Calculated properties

| compound | symmetry | functional | E_b^exc of the direct-exciton ground state [eV] | optical gap (lowest bright exciton) [eV] | 589 nm refractive index with excitonic contributions included | experimental value |
|---|---|---|---|---|---|---|
| r-boron nitride | R3m | HSE06+BSE | 0.829 | 5.199 | 2.192 | BN (hexagonal, P63/mmc): exciton binding energy = 130 meV; BN (phase not stated): refractive index = 2.117 (at 589 nm, cation coordination 4, mean if anisotropic) |